First-principles data

MACE-MPA-0 (machine-learned potential) gives Nb2S5 (I4/mmm) (remark: without LO-TO splitting) a maximum zone-center phonon frequency (no LO-TO splitting) of 442 cm⁻¹.
EAM (force field) predicts that W3Ta5 (P2/m) (remark: without LO-TO splitting) has a maximum zone-center phonon frequency (no LO-TO splitting) of 193 cm⁻¹.